{"compound": "aqueous conversion of [RuO2(H2PO4)(OH)(H2O)] (trigonal bipyramidal, singlet, ligand bound by 1 phosphoryl O, protonated at phosphoryl O ×2) to [RuO2(H2PO4)(OH)(H2O)] (trigonal bipyramidal, triplet, ligand bound by 1 phosphoryl O, protonated at phosphoryl O ×2)", "system": "ligand, in any protonation state: phosphate", "method": "ωB97M-V/SMD//B3LYP-D4 with no outer waters", "remark": "not checked against measurements; a closed shell was kept, though an open one is lower", "standard Gibbs energy change at 25 °C [kJ/mol]": -4.5}